1. WAg3 (Pmmm, no. 47): PET-OMAD-S (machine-learned potential) formation energy 0.5 eV/atom
2. ZrRuCoP2 (I-4m2): r2SCAN formation energy -0.9 eV/atom
3. Cd2GeSe4 (I-42m, no. 121): MACE-MPA-0 (machine-learned potential) formation energy -0.5 eV/atom
4. ScAgTe2 (P-3m1, no. 164): HSE06 (remark: doubtful: it includes the strain energy of another functional's geometry) formation energy -1.0 eV/atom